## RuNiCuAl2 (#107), +1.2% [110] uniaxial strain
GGA-PBEsol results
electronic DOS in a window of about ±0.2 eV centered on the Fermi energy: 0.450 states/eV per atom
direction-averaged ωp: 5.139 eV
product of resistivity and electron mean free path, averaged over directions: 10.31 10⁻¹⁶ Ω m²
strain energy: 1.391 meV atom⁻¹
tension-positive uniaxial stress: 2.961 GPa

## GaSi5 (#164)
r²SCAN results
electronic DOS in a window of about ±0.2 eV centered on the Fermi energy: 0.398 states/eV per atom
direction-averaged ωp: 13.57 eV
intraband plasma frequency ωp (E ∥ ab): 14.32 eV
ħω_p,c: 11.94 eV
product of resistivity and electron mean free path, averaged over directions: 4.452 10⁻¹⁶ Ω m²
ρλ perpendicular to the c-axis: 4.032 10⁻¹⁶ Ω m²